First-principles data

Calculations on Na4Li2ZnGa2 (Cm) with AM05 (remark: doubtful: it includes the strain energy of another functional's geometry) yield an energy of mixing from Na6ZnGa2 and Li6ZnGa2 in the C2/m structure of 37.35 meV/atom.